DFT results

We ran DFT-r2SCAN on a (10-10) slab of La₂CuAlO₆ in R32 and found that its surface energy is 1.49 J/m2. We ran r2SCAN+rVV10 on ScIn3S6 in C2/m (no spin) and found that its density is 4.13 g/cm³ and its cohesive energy is 4.19 eV/atom. When CuS in P-3m1 is calculated with r2SCAN+rVV10, the formation energy is -0.24 eV/atom. As measured, CuS (hexagonal, P63/mmc) has a formation enthalpy of -52.3 kJ/mol, or -0.271 eV/atom (298 K). We ran DFT-r2SCAN on a (011) slab of ReCoB in Pnma (non-spin-polarized) and found that its surface energy is 3.39 J/m2. When TaMn in Pm-3m is calculated with DFT-PBEsol, the volume is 13.8 Å³/atom. We ran r2SCAN+rVV10 on Bi₂ZnZrO₆ in P2₁ and found that its theoretical least direct gap is 2.65 eV. When Ge₂SiS₆ in Fdd2 is calculated with r2SCAN+rVV10, the net magnetic moment is 0.00 μB/atom. When a (215) slab of Ga₂Ge₂Te in I4₁/amd is calculated with DFT-r2SCAN, the surface energy is 0.72 J/m2.